{"formula": "amorphous InGaZnO4 of low density (4.75 g/cm³)", "case": "O atom (neighbours Ga at 1.81 Å (which has 4 O), Zn at 1.86 Å (3 O), In at 2.44 Å (4 O); 3.69 Å from the defect) at an O vacancy holding one H (charge -1; as H on metal; the missing O was bonded to 2 In and 1 Ga; nearest metals Ga at 1.7 Å, In at 2.6 Å, Ga at 3.2 Å, Zn at 3.3 Å and In at 3.5 Å)", "xc": "r2SCAN ΔSCF", "remark": "not checked against measurements; a learned potential made the glass; it may ionize in a larger cell; metals trap two of the electrons, and in HSE06 such forms are almost never as stable as charge +1; without the cell's charged background, about 0.2 eV higher per unit of positive charge", "O 1s binding energy relative to the average for oxygen in the defect-free film [eV]": -0.89}
{"formula": "alpha-quartz silicon(IV) oxide", "case": "Sn_Si–V_O pair, charge +2, atom: O with 1 Si at 1.63 Å and 1 Sn at 1.93 Å, 1.9 Å from the defect", "xc": "HSE06 ΔSCF on r2SCAN geometries", "remark": "such values missed their lab check; an unsure alignment", "O 1s BE shift vs. pristine crystal [eV]": 1.07}
{"formula": "In2O3 in the amorphous state", "case": "O atom (neighbours In at 2.09 Å (which has 5 O), In at 2.13 Å (6 O), In at 2.13 Å (5 O), In at 2.58 Å (6 O); 2.78 Å from the defect) at an O vacancy holding two H (charge 0; as two H on metals; the missing O was bonded to 4 In; nearest metals In at 2.0 Å, In at 2.2 Å, In at 2.3 Å, In at 2.6 Å and In at 3.7 Å)", "xc": "r2SCAN ΔSCF", "remark": "not checked against measurements; a learned potential made the glass", "O 1s binding energy relative to the average for oxygen in the defect-free film [eV]": -0.01}